We ran r2SCAN on cubic Ga2RuNi [Fm-3m] and found that its 450 nm reflectance is 43 %, its 550 nm reflectance is 52 %, its 633 nm reflectance is 50 % and its 650 nm reflectance is 51 %. When monoclinic GaZnAgSe3 [Cm] is calculated with HSE06, the calculated minimum direct band gap is 1.18 eV and the calculated band gap including spin-orbit coupling is 1.14 eV. When triclinic C14H12IN3O6 [P-1] is calculated with r2SCAN+rVV10, the average volume of carbon atoms by Bader partitioning is 9.5 Å3, the average volume of hydrogen atoms by Bader partitioning is 5.6 Å3, the average volume of oxygen atoms by Bader partitioning is 16.4 Å3, the average volume of nitrogen atoms by Bader partitioning is 9.7 Å3 and the average volume of iodine atoms by Bader partitioning is 47.1 Å3. When tetragonal Fe4Si [I4/m] is calculated with r2SCAN, the ε_2^inter(0.5 eV) is 75, the ε_2^inter(0.75 eV) is 38, the ε_2^inter(1 eV) is 26, the ε_2^inter(1.25 eV) is 21, the ε_2^inter(1.5 eV) is 18 and the ε_2^inter(2 eV) is 17.